First-principles data

## YCu5S4 (Cc)
r2SCAN+rVV10 results
cell volume per atom: 16.7 Å^3/atom

## Sc3GaO4 (P-3m1)
DFT (r2SCAN) results
cell volume per atom: 14.9 Å^3/atom

## LaF (P-3)
DFT (r2SCAN) results
cell volume per atom: 21.4 Å^3/atom

## V3BN4 (P6_3mc)
DFT (r2SCAN) results
cell volume per atom: 8.0 Å^3/atom

## Au2Sn2O3 (Pmn2_1)
r2SCAN+rVV10 results
cell volume per atom: 15.0 Å^3/atom

## CaZrSe3 (P2_1/m)
DFT (r2SCAN) results
cell volume per atom: 26.9 Å^3/atom

## MgSi2Se5 (C2/m)
r2SCAN+rVV10 results
cell volume per atom: 25.6 Å^3/atom

## PtTiO4 (P2_1/c), NSP calculation
DFT (r2SCAN) results
cell volume per atom: 10.7 Å^3/atom

## IrO3 (P42/mnm)
r2SCAN+rVV10 results
cell volume per atom: 11.4 Å^3/atom

## La2GaP (Cmcm)
DFT (r2SCAN) results
cell volume per atom: 28.6 Å^3/atom

## Nb13V2O15 (P4/mmm)
DFT (r2SCAN) results
cell volume per atom: 12.2 Å^3/atom

## Li2C2O4·8H2O (P-1)
r2SCAN+rVV10 results
cell volume per atom: 7.6 Å^3/atom